{"formula": "IrPtAl2", "sg": "P4/mmm", "case": "neutral Al vacancy, 32-atom cell, from the pure elements", "xc": "PBE", "formation energy E_f [eV]": 1.76}
{"formula": "NbSeTe", "sg": "Cm", "case": "neutral antisite Te on the Nb sublattice (next to 2 Se and 4 Te), 27-atom supercell, elemental reference states", "xc": "PBE", "remark": "doubtful: it includes the strain energy of another functional's geometry", "formation energy E_f [eV]": 4.31}
{"formula": "WTi", "sg": "Pm-3m", "case": "neutral missing Ti atom, 32-atom simulation cell, W-rich chemical potentials", "xc": "SevenNet-0 (machine-learned potential)", "formation energy E_f [eV]": 3.24}
{"formula": "monoclinic KO3Cl", "case": "neutral missing K atom, 40-atom supercell, elemental reference states", "xc": "r²SCAN", "remark": "doubtful: it includes the strain energy of another functional's geometry", "formation energy E_f [eV]": 5.97}
{"formula": "BiSbSe2Te", "case": "neutral missing Sb atom in a sheet, 20-atom supercell, elemental reference states", "xc": "PBE", "remark": "doubtful: it includes the strain energy of another functional's geometry", "formation energy E_f [eV]": 2.24}
{"formula": "MgO (magnesium monoxide)", "case": "neutral missing Mg atom, 54-atom simulation cell, Mg-rich chemical potentials", "xc": "PET-OMat-S+D3(BJ) (machine-learned potential)", "formation energy E_f [eV]": 8.58}
{"formula": "ordered In0.25Ga0.75Se0.5S0.5", "sg": "P3m1", "case": "neutral missing S atom (next to 3 Ga), 32-atom supercell, elemental reference states", "xc": "PBE+D3(BJ)", "formation energy E_f [eV]": 3.37}
{"formula": "ordered Sc0.75In0.25N", "sg": "Pm-3m", "case": "neutral antisite In on the Sc sublattice, 32-atom supercell, elemental reference states", "xc": "LDA", "remark": "doubtful: it includes the strain energy of another functional's geometry", "formation energy E_f [eV]": 4.53}
{"formula": "LiTi3S6", "sg": "P-3m1", "case": "neutral Ti vacancy (site 1 of 2), 30-atom cell, from the pure elements", "xc": "PBE+D3(BJ)", "formation energy E_f [eV]": 7.72}
{"formula": "α-Al2O3", "sg": "R-3c", "case": "neutral O vacancy, 40-atom cell, Al-rich", "xc": "PBE", "formation energy E_f [eV]": 1.74}
{"formula": "ordered Al1.5Ga0.5O3", "sg": "R3", "case": "neutral missing O atom (site 1 of 2), 40-atom supercell, elemental reference states", "xc": "PBEsol+D3(BJ)", "remark": "doubtful: it includes the strain energy of another functional's geometry", "formation energy E_f [eV]": 5.76}
{"formula": "TaMoS4", "sg": "P-6m2", "case": "neutral Cu interstitial, 24-atom cell, from the pure elements", "xc": "LAK", "remark": "doubtful: it includes the strain energy of another functional's geometry", "formation energy E_f [eV]": 0.26}
{"formula": "GeSb2S4", "sg": "R3m", "case": "neutral missing S atom (site 2 of 4), 28-atom supercell, elemental reference states", "xc": "PET-OMat-S (machine-learned potential)", "remark": "doubtful: it includes the strain energy of another functional's geometry", "formation energy E_f [eV]": 1.09}
{"formula": "Zn5MgO6", "sg": "R3", "case": "neutral missing O atom (site 4 of 4), 24-atom supercell, elemental reference states", "xc": "MACE-MPA-0 (machine-learned potential)", "formation energy E_f [eV]": 4.33}
{"formula": "ZrN", "sg": "P63/mmc", "case": "neutral Zr vacancy, 36-atom cell, Zr-rich", "xc": "optB88-vdW", "remark": "doubtful: it includes the strain energy of another functional's geometry", "formation energy E_f [eV]": 4.22}
{"formula": "Ga2InAs3", "sg": "Pm", "case": "neutral antisite As on the Ga sublattice (site 1 of 4), 24-atom supercell, elemental reference states", "xc": "SevenNet-0 (machine-learned potential)", "formation energy E_f [eV]": 1.24}